According to transition-state theory on ωB97M-V//r2SCAN+rVV10, the reaction C6H6N* + H* → aniline at a full inhibitor layer of aniline (bound by aniline + OH* → C6H6N* + H2O; 2.3 per nm²) on hydroxylated m-ZrO2(-111) slab carrying 4.5 bridging OH per nm² (1.33 nm² supercell) (remark: r2SCAN+rVV10 missed its lab check on layers' densities and losses) has an Arrhenius Ea of the forward reaction at 250 °C of 0.33 eV, a log10 of the forward reaction rate constant in s⁻¹, T = 250 °C of 9.5, a log10(k_−1/s⁻¹) for the reverse step at 250 °C of 9.2, an Arrhenius desorption energy E_des of the gaseous product, T = 250 °C of 1.75 eV and a base-10 logarithm of the product desorption rate constant in s⁻¹ at 250 °C of 1.2. At the a mean-field microkinetic model on RPBE//rev-vdW-DF2 (worse than guessing on published processes) level, thermal ALD of RuAl on Al-terminated RuAl(100) from Ru(EtCp)2, then AlH(CH3)2 (doses: 10 Pa for 2 s then 100 Pa for 10 s, with 5 s purges) (remark: this model missed its lab check; depends on steps whose barriers are unknown; the model has no sink for the precursor's carbon, so any that stays limits growth; the cycles deposit an excess of the co-reactant's metal; the co-reactant alone keeps depositing its own metal) shows a net Al GPC at 300 °C of 6.5 atoms/nm², a net Ru GPC at 300 °C of 0.00 atoms/nm², a net Al GPC at 400 °C of 430 atoms/nm² and a net Ru GPC at 400 °C of 0.00 atoms/nm². According to ωB97M-V//ωB97X-D3(BJ), gaseous NF2Br (name: bromodifluoroamine) has a VIE of 11.45 eV. According to DFT (r2SCAN), Pd_Si in zinc-blende SiGe (ordered alloy, ground-state structure in each charge state) (remark: the same atoms are lower as another defect; the spin is unsure; not checked against measurements) has an ε(0/1+) − Ev of 0.15 eV, a dε(+1/0)/dP, referenced to the VBM of -5 meV/GPa and a pressure coefficient of the (+1/0) transition level relative to the conduction band, as depth below the CBM of -12 meV/GPa.